Crystal & Space group & Theory & Result \\
\hline
TlInNpBr6 & P42nm & r²SCAN+U & calculated least direct gap 1.08 eV; calculated band gap with spin-orbit coupling 1.02 eV \\
C16H8Cl2Cu2N4O2 & P-1 & r²SCAN+rVV10 & calculated least direct gap 0.47 eV \\
C12H12O3SeW & P-1 & hybrid DFT (HSE06) & calculated least direct gap 2.96 eV; calculated band gap with spin-orbit coupling 2.92 eV; calculated least direct gap with spin-orbit coupling 2.95 eV \\
At1 P1 Sr2 & R-3m & r²SCAN+rVV10 & calculated least direct gap 2.02 eV; calculated band gap with spin-orbit coupling 1.83 eV; calculated least direct gap with spin-orbit coupling 2.02 eV \\